Calculated properties

Crystal  Symmetry  Theory  Remark  Result  lab value
AcH$_2$(110) deposited on LiF(100)  -  r2SCAN+rVV10 with HSE06 band edges  this method failed a lab check: a barrier's change between two metals on one substrate  electron barrier 3.81 eV; hole barrier 8.04 eV  -
film of Tb on BeTe(001)  -  r2SCAN with HSE06 band edges  this method failed a lab check: a barrier's change between two contacts on one III–V crystal; this method failed a lab check: a barrier's change between two nitrides or other such compounds on Si or Ge; 4f levels left out  electron barrier 1.15 eV; hole barrier 1.26 eV  -
CdCl$_2$(0001)/CrCl$_3$(0001) interface  -  r2SCAN+rVV10 with HSE06 band edges  -  valence offset (film less substrate) -0.415 eV; conduction offset (film less substrate) 0.534 eV  -
Pt3Cu on amorphous HfO2  -  r²SCAN  a learned potential made the glass; this method failed a lab check: effective work function on HfO₂  effective work function 4.90 eV  -
Zr(0001)/CaF$_2$(111)  -  r2SCAN+rVV10 with HSE06 band edges  -  electron barrier 2.63 eV  -
RbF(100)/Ba$_3$Nb$_2$O$_8$(01$\bar{1}$2) interface  -  r2SCAN+rVV10 with HSE06 band edges  -  valence offset (film less substrate) -1.16 eV; conduction offset (film less substrate) 0.388 eV  -
PtSn(10$\bar{1}$0) grown on AlN(11$\bar{2}$0)  -  r2SCAN+rVV10  -  shortest distance across 2.14 Å; interface dipole 0.398 eV  -
BL ScOBr  -  r2SCAN+rVV10  this method failed a lab check: normal stiffness  normal stiffness 38.7 GPa/nm  -
Ir(001) on BeO(10−10) (wurtzite structure)  -  r2SCAN+rVV10 with HSE06 band edges  -  electron barrier 5.85 eV  -
P42/mnm IrO2(101) on Pmc21 AlInN2(110) [wurtzite (10-10)]  -  r2SCAN+rVV10  -  shortest distance across 1.82 Å; interface dipole 0.392 eV  -
WS2 on MoSSe  -  r2SCAN+rVV10 with HSE06 band edges  this method failed a lab check: barrier for holes  hole barrier from the lower sheet into the upper 0.244 eV  -
hexagonal BN(0001)/ZrCl$_2$(0001) interface  -  r2SCAN+rVV10 with HSE06 band edges  -  valence offset (film less substrate) -2.63 eV; conduction offset (film less substrate) 1.52 eV  -
orthorhombic V$_5$B$_6$(0 0 1) slab  Pmma  r²SCAN  -  surface energy 3.90 J/m2  -
Au(111) deposited on NaErS$_2$(0001)  -  r2SCAN+rVV10 with HSE06 band edges  this method failed a lab check: a barrier's change between two metals on one substrate; 4f levels left out  electron barrier 2.73 eV; hole barrier 0.411 eV  -
monolayer Mo$_{0.75}$W$_{0.25}$Se$_2$ stacked on monolayer Sb$_2$Te$_2$Se  -  r2SCAN+rVV10  -  binding energy 16.0 meV/Å²; spacing 3.64 Å; interface dipole -0.00569 eV  -
orthorhombic La$_3$Ti$_4$O$_{12}$  Pnma  r²SCAN  the magnetic order is undecided  largest atomic moment 0.18 μB; magnetisation 0.05 T; size of the spin polarisation at Fermi level 80 %; lead of parallel spins over the best other order 1 meV per magnetic atom  -
PbTe(100) grown on Ba$_2$ZnSb$_2$(010)  -  r2SCAN+rVV10  -  work of separation 0.606 J/m²; shortest distance across 3.20 Å; interface dipole 1.36 eV  -
TiO$_2$(110) [P4$_2$/mnm] grown on MgF$_2$(110)  -  r2SCAN+rVV10  -  work of separation 1.74 J/m²; shortest distance across 2.03 Å; interface dipole -0.421 eV  -
wurtzite-derived cadmium germanium nitride  -  HSE06  -  calculated band gap 2.26 eV  -
cubic TaN(100) deposited on BeSiN$_2$(010)  -  r2SCAN+rVV10 with HSE06 band edges  this method failed a lab check: a barrier's change between two metals on one substrate  electron barrier 3.25 eV; hole barrier 3.25 eV  -
orthorhombic CoNi  Pbcm  r²SCAN  -  shear modulus 97 GPa; Young's modulus 254 GPa  CoNi (fcc, Fm-3m): shear modulus 69.6 GPa, Young's modulus 183.4 GPa (tensile test)
Ru$_5$Si$_3$(100) grown on AlF$_3$(0001)  -  r2SCAN+rVV10  -  shortest distance across 1.70 Å; interface dipole -2.35 eV  -
rhombohedral Pt$_3$InSn(0001) slab  R$\bar{3}$m  RPBE  on (0001), next to Pt  barrier to splitting gaseous H2 in RPBE 0.97 eV; transition-state energy for splitting H2 in RPBE 0.97 eV; energy of H2's fragments side by side in RPBE 0.60 eV  -
Fm-3m CdO(100) on P42/mnm SnO2(100), fit 3  -  r2SCAN+rVV10  -  work of separation 1.26 J/m²; shortest distance across 2.10 Å; interface dipole -2.09 eV  -